Sc5MnPd4 (space group No. 123), no spin by GGA-PBEsol => cell volume per atom 17 Å3/atom
Nb3W (space group No. 71) by PET-OMat-S (machine-learned potential) => Voigt–Reuss–Hill shear modulus 29.67 GPa, aggregate Young's modulus Y (VRH) 84.70 GPa, polycrystalline Poisson's ratio ν (Hill average) 0.427, vL (polycrystal) 4.637 km s⁻¹, transverse elastic wave velocity in the polycrystal 1.653 km s⁻¹, elastic Debye temperature θD 214.6 K